- Cs2F4Hg (0 0 1) surface [I4/mmm], film 14.2 angstroms in thickness: WC electron affinity 2.31 eV
- Mg2TaN3 [C2/c], (110) surface, 9.9 Å film: PBEsol electron affinity 2.48 eV
- Cu2SnCl6 [R-3], sheet, 2 layers: r²SCAN+rVV10 electron affinity 5.05 eV
- CsVCl6 [C2/m], (010) surface, 17.2 Å film: HSE06 electron affinity 6.04 eV